## third transition state in the aqueous cleavage of the Si-Ge bond of Si(GeH₃)(OH)₂-GeH₃ (a cluster model of SiGe) by water, 6 further explicit waters, in pure water, associative path; at this point: H transfer
ωB97M-V/SMD//B3LYP-D4 results
net atomic charge of the silicon centre from intrinsic atomic orbitals: 1.56 e
leaving-germanium IAO charge: -0.19 e

## all-amorphous Hf₀.₅Zr₀.₅O₂-on-SiO₂ stack, O atom (bonded to 3 Zr at 2.00 to 2.22 Å; 2.2 Å from the defect's centre; 5.2 Å into the amorphous Hf0.5Zr0.5O2 from the interface) at an O vacancy (charge -2; 5.6 Å into the amorphous Hf0.5Zr0.5O2 from the interface) in a stack
PBEsol ΔSCF on HSE06 geometries results
remark: atoms' shifts narrowly missed their lab check; one small model of the interface; includes a wider rearrangement of the stack
O 1s XPS peak shift toward higher binding energy from the average position inside the amorphous Hf₀.₅Zr₀.₅O₂ before the defect is introduced: -0.53 eV
initial-state O 1s CLS vs. the mean line of the defect-free a-Hf₀.₅Zr₀.₅O₂ interior: -0.37 eV
core-hole screening part of the oxygen 1s XPS peak shift from the mean position inside the defect-free amorphous Hf₀.₅Zr₀.₅O₂ layer: -0.16 eV

## reaction Al(CH3CH(CH2)CH3)Cl2* → Al(CH3CH(CH2)CH3)Cl* + Cl* on Al-terminated D023-ZrAl3(110)
rev-vdW-DF2 results
remark: this method missed its lab check
activation energy from the adsorbed reactant: 0.12 eV
energy of the activated complex relative to the reactant in the gas phase: -1.98 eV

## SiO₂/4H-SiC(1-100) interface, Si atom (bonded to 2 O at 1.66 to 1.73 Å and 1 C at 1.99 Å; 2.7 Å from the defect's centre; 1.4 Å into the amorphous SiO2 from the interface) at interstitial C (charge -1; spin moment 1 μB; 0.9 Å into the 4H-SiC from the interface) in a stack
PBEsol ΔSCF on HSE06 geometries results
remark: atoms' shifts narrowly missed their lab check; one small model of the interface; the mean of any spin-split line; includes a wider rearrangement of the stack; atoms move off their sites; the frozen core made Si's shifts 12% too large in test molecules; includes this model's interface dipole
Si 2p CLS vs. the mean BE inside defect-free 4H-SiC: -1.17 eV

## ordered Ga₀.₇₅Al₀.₂₅P [P-43m], substitutional W impurity at the Ga site (W_Ga), ordered alloy, under the most favorable growth conditions for the defect, Δμ_W = 0 eV and Δμ_Ga = -0.21 eV relative to the elemental phases
r²SCAN with HSE06 band edges results
remark: not checked against measurements
formation energy ΔE_f with the Fermi level at the center of the bandgap: 2.96 eV

## reaction chd* → cyclo[CH2CHCHCHCHCH]* + H* on Ru(0001) precovered with 11.8 H per nm², 1.02 nm² cell, chd: 1,3-cyclohexadiene
harmonic transition-state theory on rev-vdW-DF2 results
remark: this method missed its lab check on clean surfaces' barriers; may be too fast, as any rise to the separated fragments isn't counted
log₁₀ of the forward rate constant k_f (s⁻¹) at 200 °C: 11.2
log₁₀ of the forward rate constant k_f (s⁻¹) at 300 °C: 11.6
log₁₀ of the forward rate constant k_f (s⁻¹) at 400 °C: 11.8

## the gas-phase dissociative ionization e⁻ + SeMe(OSiMe3) → SeMe⁺ + OSiMe3 + 2 e⁻
r²SCAN-D4//ωB97X-D3(BJ) results
remark: not checked against measurements
thermodynamic threshold energy at 0 K: 11.43 eV

## NiSi₂ [Fm-3m], V_Ni–C complex, carbon with 4 Si in its first coordination shell
PBEsol on rescaled r²SCAN geometries results
remark: not checked against measurements
ZPE-uncorrected E_bind(C_i–vacancy) with attraction taken as positive: 1.50 eV
trapping energy of interstitial carbon at the vacancy (positive if trapping is favourable, including r2SCAN zero-point energy): 1.50 eV

## ordered In₀.₂₅Al₀.₇₅P [P-43m], substitutional B impurity at the In site (B_In), alloy with ordered site occupancies
DFT (r2SCAN) results
QTAIM charge of the B atom with the defect in the 0 charge state: 0.55 e

## MgZn7Se8 [F-43m], Fe on Zn's site, an ordered alloy, on the 24g site with 4 Se neighbours at a mean 2.46 Å, with the pure elements as reservoirs
rev-vdW-DF2 with HSE06 band edges results
remark: not checked against measurements
formation energy ΔE_f with the Fermi level at the center of the bandgap: 1.58 eV
favoured charge state with the Fermi energy at the middle of the band gap: 0.00 e

## baddeleyite-type HfO₂, complex formed by a substitutional Lu impurity at the Hf site and a substitutional F impurity at the O site (Lu_Hf–F_O), global-minimum configuration found for each charge state
HSEsol results
remark: the supercell may bias an open shell's anisotropy; not checked against measurements
strain derivative of the defect formation energy, dE_f/dε, for biaxial tension in the (001) plane, q = +1, E_F at the VBM: -75 meV/%
linear coefficient of E_f(ε) for uniaxial stress in the [100] direction, ε > 0 in tension, charge state +1, ε_F at the VBM: -13 meV/%

## NbCl₄–Cl bond-breaking step NbCl₅* → NbCl₄* + Cl* on Si-terminated NbSi₂(10-12) with 3.3 N(CH₃)₂ nm⁻² preadsorbed, surface cell area 1.53 nm²
optB88-vdW//rev-vdW-DF2 results
remark: the same calculation in rev-vdW-DF2 missed its lab check on clean surfaces' barriers; the layer rearranges into a higher form than its reference, and a lower one may exist; the saddle has no imaginary mode on a rigid slab; the surface itself rearranges; the search may have missed a lower arrangement of the layer
activation energy from the adsorbed reactant: 0.13 eV

## wurtzite GaN [P63mc], Cd on Ga's site next to Fe on Ga's site, charge -1, spin 5/2, about Cs symmetry, nucleus: Ga with 4 N at 1.94 to 1.95 Å, 3.19 Å from the atom with the most spin, mean of 2 alike
PBEsol on HSE06 geometries results
C_Q(⁶⁹Ga): -2.29 MHz
∫(ρ↑ − ρ↓) dV over the atom's Voronoi cell: 0.014 electrons

## O interstitial near the amorphous La₂O₃/amorphous SiO₂ interface, d = 5.3 Å from interface 1 into a-La₂O₃, first shell: 3 La / 1 O (charge +2), 4 La (charge -2)
hybrid DFT (HSE06) results
remark: one site in one model; includes a wider rearrangement of the stack; the defect moves or rebonds away from this site; this method missed its lab check
thermodynamic transition level ε(0/-2) relative to the valence band maximum of amorphous La₂O₃: 1.60 eV
conduction band minimum of amorphous La₂O₃ minus the (0/-2) charge transition level: 3.12 eV
thermodynamic transition level ε(0/-2) relative to the valence band maximum of amorphous SiO₂: 3.75 eV
conduction band minimum of amorphous SiO₂ minus the (0/-2) charge transition level: 3.72 eV

## Zr-alloyed RP Sr₅Ti₄O₁₃ (1 Ti → Zr per 2 f.u.), C2, zero stress
r²SCAN+rVV10 results
remark: not checked against measurements
largest deviation of O from its ideal lattice site: 0.41 Å

## MgO [Fm-3m], B on Mg's site next to Sc on Mg's site, charge +1, spin 1/2, about Cs symmetry, nucleus: Sc with 6 O at 2.04 to 2.19 Å, part of the defect, 3.45 Å from the atom with the most spin
hybrid DFT (HSE06) results
∫(ρ↑ − ρ↓) dV over the atom's Voronoi cell: -0.001 electrons
atomic d spin population ρ_d (PAW sphere): -0.003 electrons